DFT-r2SCAN run on Al6Si5 (R-3c), on the lattice of Al6Ge5 finished: bulk modulus = 68 GPa
DFT-HSE06 run on TiNiAgAl (F-43m) finished: wavenumber of the lowest-lying optical phonon at the Brillouin zone centre (negative if imaginary) = 163.2 cm^-1
v2-sregTM run on Ti5Pt (Cmmm), +3% uniaxial strain along [010], other dimensions held finished: calculated electronic band gap = 0.0 eV
SevenNet-l3i5 (machine-learned potential) run on Sc6Ni2Ru3 (Immm) finished: heat of formation = -0.5 eV per atom
DFT-HSE06 run on HfW3C2N2 (C2/m) finished: heat of formation = -0.3 eV per atom
HSE12+SOC run on ordered Ti2IrSi1.5Ge0.5 (Amm2) finished: electronic DOS in a window of about ±0.4 eV centered on the Fermi energy = 0.270 states/eV per atom
DFT-r2SCAN run on CrFe5Zn2 (I4/mmm) (remark: doubtful: it relaxed to a cell whose proportions differ from the given one's by over 8%) finished: electronic DOS in a window of about ±0.2 eV centered on the Fermi energy = 0.539 states/eV per atom, spin polarization P close to the Fermi level = -68.14 %, maximum local spin moment = 3.161 Bohr magnetons, local orbital moment on the most magnetic species = -0.018 Bohr magnetons
DFT-PBEsol run on UFe4Al8 (I4/mmm) finished: cell volume per atom = 14 Å3/atom